Calculated properties

Q: What does ωB97M-V//r²SCAN+rVV10 give for the reaction Ge2H6(g) + Cl* → GeH3* + GeH3Cl(g) (exchange with a surface group; the two bonds swap partners) at a surface Si atom on Cl-covered Si(110) (1.25 nm² cell) (remark: not checked against measurements; includes the strain of a crowded layer)?
A: The ΔE_ads before reaction (negative if bound) is -0.31 eV and the E_rxn (separated products vs. separated reactants) is 0.08 eV.